{"formula": "Ni substituting for Ru at the Σ3 (111)[1-10] symmetric tilt grain boundary in CsCl-type RuAl", "case": "1.62 solute atoms per nm²", "xc": "RPBE", "remark": "not checked against measurements; the solute's site lies off the boundary plane", "most-stable-site segregation energy, bulk RuAl same-site reference, negative when bound [eV]": 0.15}